{"compound": "AlAuS2", "space_group": "I-42d", "method": "LDA", "remark": "doubtful: it includes the strain energy of another functional's geometry", "enthalpy of formation [eV per atom]": -0.7}
{"compound": "Cs2KCoC6N6", "space_group": "Fm-3m", "method": "HSE06", "calculated band gap [eV]": 6.8}
{"compound": "Pd5Pt2Fe3", "space_group": "P4/mmm", "method": "WC", "net magnetization [μB per atom]": 1.1}
{"compound": "Ti3WCo2Ge3", "space_group": "Amm2", "method": "HSE06", "enthalpy of formation [eV per atom]": -0.4}
{"compound": "ZnSnGe2O6", "space_group": "R3", "system": "ordered, space group R3, 100% unlike pairs", "method": "GAM", "D(E) averaged from about 0.4 eV below to about 0.4 eV above E_F [states/eV per atom]": 0.131}
{"compound": "W5Cr2", "space_group": "C2/m", "method": "MACE-MPA-0 (machine-learned potential)", "Voigt–Reuss–Hill shear modulus [GPa]": 127.4, "VRH-averaged elastic modulus E [GPa]": 339.2, "Hill-averaged Poisson ratio": 0.332, "longitudinal wave velocity of the polycrystalline aggregate [km/s]": 5.568, "transverse sound velocity v_t of the polycrystalline aggregate [km/s]": 2.796, "Debye temperature (elastic) [K]": 379.4}
{"compound": "Ba2Mg4CoPt", "space_group": "Pm", "method": "HSE06", "net magnetization [μB per atom]": 0.2}
{"compound": "Pd4YBa", "space_group": "F-43m", "method": "LDA (VWN)", "D(E) averaged from about 0.2 eV below to about 0.2 eV above E_F [states/eV per atom]": 0.647}